compound; symmetry; case; method; remark; result
trigonal MoSiC2; P3m1, #156; nitrogen dopant on a carbon site (next to 4 Mo), 1 in 16; PET-OMat-S (machine-learned potential); -; ΔE_sub -1.38 eV
NbVN2; P3m1; -; PET-OMat-S (machine-learned potential); -; mean atomic volume 12.2 Å^3/atom
orthorhombic BaSrZn2O2S2 (0 1 0) surface; Amm2, #38; 3.9 Å film; HSEsol; -; ionisation energy 5.85 eV
ScTaGe2Te2; P4mm; -; PBEsol; -; "lattice parameter a 3.807 Å; c lattice constant 8.335 Å"
tetragonal AuIn; P4/mmm, #123; -; PBE+rVV10L; -; "density of states within about 0.2 eV of the Fermi energy 0.314 states/eV per atom; average Fermi velocity 11.57 10⁵ m/s"
BiSb3Se2Te4; -; titanium dopant on an antimony site (site 2 of 3) in a sheet, 1 in 6; SCAN; -; "M_tot per cell 1 μ_B; highest spin moment of any atom 0.806 μ_B"
ZrCoBi; F-43m; -; PBE; doubtful; "average ε_∞ 20.86; direction-averaged n(0) 4.567"
orthorhombic In3SbAs2; Cmc2_1, #36; -; HSEsol; doubtful: it includes the strain energy of another functional's geometry; InSb–InAs mixing energy (P63mc endmembers as reference) 8.498 meV atom⁻¹